crystal; functional; shortest Ta–Si bond length between adsorbate and surface [Å]; nearest-neighbor distance from adsorbate Ta to surface Ta [Å]; shortest C–Si bond length between adsorbate and surface [Å]; shortest N–Ta bond length between adsorbate and surface [Å]; largest Ta-N bond length inside the adsorbate [Å]; largest C-N bond length inside the adsorbate [Å]
Ta(CH3NCH2)(N(CH3)2)/TaSi2(10-12) (Si-terminated); rev-vdW-DF2; 2.55; 3.08; 1.92; 2.25; 2.20; 1.48